DFT results

At the GAM level, a P-for-N substitution (next to 1 Y and 5 Zr) in tetragonal YZr₂N₃ in I4/mmm (1/15 substitution) shows a density of states within about 0.4 eV of the Fermi level of 0.275 states/eV per atom.

According to GFN1-xTB (tight binding), trigonal Si₅C₃ in P3m1 has a density of states within about 0.4 eV of the Fermi level of 0.261 states/eV per atom.

According to DFT (LDA), a Cu-for-Co substitution (14-fold site) in orthorhombic Co₆Al₅Ge in Cmmm (16.7% Cu doping) has a density of states within about 0.4 eV of the Fermi level of 0.619 states/eV per atom and a spin polarisation near the Fermi level of 2.34 %.

At the HISS level, a Zn-for-Ga substitution in tetragonal CaRh₂GaSi in P4/nmm (1/6 substitution) shows a density of states within about 0.4 eV of the Fermi level of 0.249 states/eV per atom.

According to DFT-PBEsol, a neutral Nb vacancy in a sheet of TaNbAgS4 (28-atom cell) has a density of states within about 0.4 eV of the Fermi level of 0.475 states/eV per atom.

At the HISS level, a W-for-Cr substitution in tetragonal VCr₂Mn₃ in P4/mmm (1/8 substitution) shows a density of states within about 0.4 eV of the Fermi level of 0.692 states/eV per atom.

According to r2SCAN+SOC, Hg substituting for Al (site 1 of 2) in TiNbAl2 in I-4m2 (1 in 18) has a density of states within about 0.4 eV of the Fermi level of 0.604 states/eV per atom.

According to OFR2, an Au-for-Pt substitution in hexagonal BaPtCu in P6̄m2 (1/8 substitution) has a density of states within about 0.4 eV of the Fermi level of 0.412 states/eV per atom.

According to rev-vdW-DF2, neutral antisite Mo on the Ta sublattice in trigonal TaMo₂Se₂Te₄ in P3m1 (supercell size: 36 atoms) has a density of states within about 0.4 eV of the Fermi level of 0.510 states/eV per atom.

At the DFT-HSE06 level, PtPd8As2 in C2/m shows a density of states within about 0.4 eV of the Fermi level of 0.463 states/eV per atom.

According to DFT-HSE06, a neutral Mo-on-Ag antisite (site 2 of 2) in Mo12PtAg2Al in P2/m (32-atom cell) has a density of states within about 0.4 eV of the Fermi level of 0.610 states/eV per atom.

According to DFT-HSE06, a C-for-N substitution (site 4 of 6) in trigonal Hf₃Ta₂NbN₆ in P3m1 (1/24 substitution) has a density of states within about 0.4 eV of the Fermi level of 0.208 states/eV per atom.

At the DFT-PBEsol level, B substituting for C in V4SnC2Se in P-6m2 (1 in 8) shows a density of states within about 0.4 eV of the Fermi level of 0.723 states/eV per atom.

At the rev-vdW-DF2 level, monoclinic RuSe₂ in C2/m shows a density of states within about 0.4 eV of the Fermi level of 0.422 states/eV per atom.

At the r2SCAN+rVV10 level, a neutral Ni vacancy (site 5 of 5) in MnNi14As in P4/mmm (32-atom cell) shows a density of states within about 0.4 eV of the Fermi level of 0.962 states/eV per atom, a spin polarisation near the Fermi level of -63.24 %, a net spin moment of the cell of 24.46 μB and a largest spin moment on one atom of 3.718 μB.

According to DFT-HSE06, tetragonal Y₅Sn₃ in I4/mcm has a density of states within about 0.4 eV of the Fermi level of 0.768 states/eV per atom.